| formula | symmetry | system | method | remark | result | lab value |
|---|---|---|---|---|---|---|
| Ca<sub>3</sub>HfPd<sub>4</sub> | #123 | - | HSE12 | doubtful | density of states N(E) averaged over approximately E<sub>F</sub> ± 0.4 eV 0.382 states/eV per atom | - |
| ScCoCuIn | F-43m | (110) surface, 6.6 Å film | N12 | doubtful: it includes the strain energy of another functional's geometry | γ<sub>surf</sub> 1.47 J/m^2 | - |
| V2WCr3 | Cmmm | (100) surface, 8.3 Å film | HSEsol | - | workfunction 4.95 eV | - |
| Zn<sub>2</sub>Pt<sub>16</sub>Si<sub>9</sub> | #8 | pair arrangement: intermediate | SevenNet-l3i5 (machine-learned potential) | - | defect pairing energy (negative when pairing is favourable) -0.121 eV | - |
| Pt3Si | Pnma | (001) surface, 13.8 Å film | DFT-HSE06 | - | workfunction 4.99 eV | - |
| LaIrSbO<sub>6</sub> | #149 | neutral O interstitial, 27-atom simulation cell | r2SCAN+D3(BJ) | - | density of states N(E) averaged over approximately E<sub>F</sub> ± 0.4 eV 0.180 states/eV per atom; spin polarisation of the electronic states near the Fermi level -69.06 %; total magnetic moment per cell 3 μB; largest local magnetic moment (spin contribution) 0.539 μB | - |
| Zr<sub>2</sub>FeSi<sub>2</sub> | #12 | neutral antisite Fe on the Si sublattice (9-fold site), 30-atom simulation cell, with respect to the elemental phases | SevenNet-l3i5 (machine-learned potential) | - | formation energy 1.62 eV | - |
| (11-20)-oriented PtCoGe surface | #156 | slab thickness = 8.1 Å | DFT (LDA) | - | density of states N(E) averaged over approximately E<sub>F</sub> ± 0.2 eV 1.101 states/eV per atom; spin polarisation of the electronic states near the Fermi level -45.15 %; largest local magnetic moment (spin contribution) 1.408 μB | - |
| MgCu2SiS4 | Pmn21 | Pt substituting for Mg, 1 in 4 | DFT-PBEsol | - | calculated max. energy gap near E<sub>F</sub> 1.308 eV; calculated energy gap between occupied and unoccupied states 0.000 eV | undoped MgCu2SiS4 (orthorhombic, Pmn21): band gap = 3.2 eV |
| CuAsF<sub>5</sub> | #15 | - | HSE06+D3 | not the ground state | cell parameter a 7.063 angstrom; lattice parameter b 7.879 angstrom; lattice parameter c 7.248 angstrom; mass per unit volume 3.951 g/cc; average nearest-neighbor distance ⟨d<sub>NN</sub>⟩ 1.843 angstrom; angle between the a and c axes of the conventional cell 103.3 deg | - |
| platinum dibismuthide | #164 | - | OFR2 | - | density of states N(E) averaged over approximately E<sub>F</sub> ± 0.4 eV 0.578 states/eV per atom | - |
| Nb5In | P4/mmm | (101) surface, 9.6 Å film | DFT-r2SCAN | - | workfunction 3.56 eV | - |
| ZrSe<sub>2</sub>I<sub>2</sub> | #12 | two-dimensional structure, 1 monolayer | DFT (LDA) | - | EA 4.65 eV | - |
| hexagonal tungsten(VI) oxide | #191 | Ag dopant on a W site, on 1 of 6 sublattice sites | DFT-r2SCAN | - | cell parameter a 7.404 angstrom; lattice parameter c 3.810 angstrom; ⟨d⟩ from the doped site to its 6 NNs 1.990 angstrom; volume change per atom 0.972 % | - |
| Sn<sub>3</sub>Se<sub>4</sub> | #12 | - | DFT (LDA) | - | density of states N(E) averaged over approximately E<sub>F</sub> ± 0.4 eV 0.506 states/eV per atom | - |
| Zn2TiO4 | P4322 | Sn substituting for Zn (6-fold site), 1 in 8 | DFT-PBEsol | doubtful: the moment doesn't fit the electron count, so bands are partly filled on this k-mesh | total magnetic moment per cell 0.772 μB; largest local magnetic moment (spin contribution) 0.225 μB | - |